Computed values

With DFT-r2SCAN, we obtain for trirutile copper(II) tantalate a net spin moment of 0.11 Bohr magnetons per atom.
With LDA+U, we obtain for UAgCu4 [No. 216] (remark: not the ground state) a net spin moment of 0.20 Bohr magnetons per atom.
Calculations on CaLaCo4As4 [No. 123] with vdW-DF-cx yield a net spin moment of 0.29 Bohr magnetons per atom.
Calculations on C8H20AsLiO4 [C2/c] (at 3 GPa) with r²SCAN+D3(BJ) yield a net spin moment of 0.06 Bohr magnetons per atom.
With EV93, we obtain for Fe3Ir2Pt4Ni3 [P2/m] a net spin moment of 1.24 Bohr magnetons per atom.
With DFT-PBEsol, we obtain for UIr2 [Fd-3m] a net spin moment of 0.35 Bohr magnetons per atom.
Calculations on IrSi4O10 [No. 130] (on the lattice of CoSi4O10) with DD-r²SCANH yield a net spin moment of 0.20 Bohr magnetons per atom.
With DFT-PBEsol, we obtain for CoSeS [No. 31] (spins ferromagnetic) a net spin moment of 0.09 Bohr magnetons per atom.
Calculations on NbNi4Co [No. 216] with DFT-r2SCAN yield a net spin moment of 0.36 Bohr magnetons per atom.
Calculations on trimanganese silicide [No. 223] (spins ferromagnetic) with DFT-PBEsol yield a net spin moment of 0.40 Bohr magnetons per atom.
With DFT-r2SCAN, we obtain for Fe4CoAl2 [R-3m] a net spin moment of 1.53 Bohr magnetons per atom.
With WC, we obtain for FeCoC [No. 10] (spins up-up-down-down) a net spin moment of 0.00 Bohr magnetons per atom.
Calculations on Fe2Cu3Ge [P63/mmc] with MS2 yield a net spin moment of 0.90 Bohr magnetons per atom.
With DFT-PBEsol, we obtain for CoRh6Pt [P4/mmm] a net spin moment of 0.00 Bohr magnetons per atom.
Calculations on Mn2AlIn [No. 123] with DFT-r2SCAN yield a net spin moment of 1.61 Bohr magnetons per atom.
Calculations on Fe3RhPt2 [No. 156] (on the lattice of Ru3RhPt2) with rMS-RPBEl yield a net spin moment of 1.60 Bohr magnetons per atom.
Calculations on Co3Ni [No. 59] with DFT-PBEsol yield a net spin moment of 1.38 Bohr magnetons per atom.
With DFT-r2SCAN, we obtain for TiV3O8 [No. 6] (+2.4% shear strain between [100] and [010]) a net spin moment of 0.25 Bohr magnetons per atom.
Calculations on ZrCrP [No. 62] with r²SCAN+rVV10 yield a net spin moment of 0.00 Bohr magnetons per atom.
Calculations on L10 FeAu with DFT-PBEsol yield a net spin moment of 1.46 Bohr magnetons per atom.
With BLYP, we obtain for FeNi9Cu2 [No. 123] a net spin moment of 0.61 Bohr magnetons per atom.
With DFT-HSE06, we obtain for NiIn2O4 [No. 74] (on the lattice of NiGa2O4) a net spin moment of 0.29 Bohr magnetons per atom.
Calculations on VNbTaO6 [No. 102] with DFT-HSE06 (remark: not the ground state) yield a net spin moment of 0.33 Bohr magnetons per atom.
With DFT-PBEsol, we obtain for RePd2Co [No. 139] (on the lattice of MnPd2Co) a net spin moment of 0.10 Bohr magnetons per atom.